DFT results

| formula | space group | system | functional | remark | result |
|---|---|---|---|---|---|
| AlN | - | C migration by the interstitial mechanism, wurtzite, charge +2 | r2SCAN | this method missed its lab check | diffusion barrier in the (0 0 1) plane 1.42 eV |
| Gd2Mo3O12 | C2/c | neutral O vacancy, site 8f at 0.11 0.21 0.41, O-rich | r2SCAN | - | E_form 4.27 eV |
| rhombohedral FeAlF6 (11-20) | R-3 | terminated by F over F, F and FeAl, from the bulk band edges | r2SCAN+U | - | electron affinity (EA) 7.62 eV |
| ZnInPS | R3m | V on Zn's site | r2SCAN with HSE06 band edges | - | 300 K emission peak width (FWHM) for capture of a CBM electron by the +1 charge state 0.33 eV |